Simulation summary

vapor-phase oxidative addition (OA) step Rh(CH2CHCH2)(CO)2 + H2O → RhH(CH2CHCH2)(OH)(CO)2 by transition-state theory with Eckart tunneling on PBE0-D3(BJ)//ωB97X-D3(BJ) (remark: the same calculation in ωB97M-V missed its lab check on rates; may be far slower at low pressure) => log10 of the rate constant in cm³ molecule⁻¹ s⁻¹ (100 °C, high-pressure limit) -38.1, log10 of the rate constant in cm³ molecule⁻¹ s⁻¹ (200 °C, high-pressure limit) -32.9, log10 of the rate constant in cm³ molecule⁻¹ s⁻¹ (300 °C, high-pressure limit) -29.5, log10 of the rate constant in cm³ molecule⁻¹ s⁻¹ (400 °C, high-pressure limit) -27.0
gas-phase protolysis Ir(acac)(CO)2 + CH3OH → Ir(CH3O)(CO)2 + Hacac, Hacac: acetylacetone (enol), acac: acetylacetonate by transition-state theory with Eckart tunneling on PW6B95-D3(BJ)//ωB97X-D3(BJ) (remark: the same calculation in ωB97M-V missed its lab check on rates; in ωB97M-V at 300 °C it's limited by the products' separation, so only an upper bound) => log10 of the rate constant in cm³ molecule⁻¹ s⁻¹ (100 °C, high-pressure limit) -27.3, log10 of the rate constant in cm³ molecule⁻¹ s⁻¹ (200 °C, high-pressure limit) -23.1, log10 of the rate constant in cm³ molecule⁻¹ s⁻¹ (300 °C, high-pressure limit) -21.0, log10 of the rate constant in cm³ molecule⁻¹ s⁻¹ (400 °C, high-pressure limit) -19.8